DFT results

scalar-relativistic LDA run on isolated system of one neutral titanium atom and one neutral rubidium atom, lowest-energy electronic solution found, vs. two non-interacting atoms (remark: not checked against measurements) finished: interaction energy (2 Å apart) = 1.486 eV, interaction energy (2.2 Å apart) = 0.254 eV, interaction energy (2.4 Å apart) = -0.321 eV, interaction energy (2.6 Å apart) = -0.668 eV, interaction energy (2.8 Å apart) = -0.893 eV